Calculated properties

| compound | system | theory | remark | thermochemical threshold energy at 0 K [eV] |
|---|---|---|---|---|
| the gas-phase dissociative electron attachment e⁻ + CuCp → Cu⁻ + Cp | - | CCSD(T)//ωB97X-D3(BJ) | not checked against measurements | 1.40 |
| gas-phase ion-pair formation e⁻ + Ti(SMe)4 → Ti(SMe)3⁺ + SMe⁻ + e⁻ | - | PBE0-D3(BJ)//ωB97X-D3(BJ) | not checked against measurements | 8.18 |
| the gas-phase ion-pair formation e⁻ + FeCpH(CO) → FeCpH⁻ + CO⁺ + e⁻ | - | ωB97M-V//ωB97X-D3(BJ) | not checked against measurements | 14.09 |
| gas-phase dissociative electron attachment e⁻ + CrCp2 → CrCp⁻ + Cp | - | ωB97M-V//ωB97X-D3(BJ) | not checked against measurements | 3.02 |
| gas-phase dissociative electron attachment e⁻ + Cu(acac)(PF3) → Cu(PF3) + acac⁻ | acac: acetylacetonato | ωB97M-V//ωB97X-D3(BJ) | not checked against measurements | 1.77 |
| gas-phase dissociative electron attachment e⁻ + InHEt → InEt⁻ + H | - | PBE0-D3(BJ)//ωB97X-D3(BJ) | not checked against measurements | 1.15 |
| the gas-phase dissociative ionization e⁻ + CrOCl4 → CrCl4⁺ + O + 2 e⁻ | - | B2GP-PLYP-D3(BJ)//ωB97X-D3(BJ) | not checked against measurements; spin-contaminated | 11.93 |
| H⁻ + H2NO⁺ ion-pair channel of gas-phase NH2OH under electron impact | parent molecule: hydroxylamine | ωB97M-V//ωB97X-D3(BJ) | not checked against measurements | 11.57 |